With GGA-PBEsol, we obtain for hexagonal cobalt aluminide (CoAl) (#194) (NM calculation) a calculated electronic band gap of 0.00 eV. Experimentally, CoAl (Pm-3m) has a band gap of 0 eV (metallic, no gap).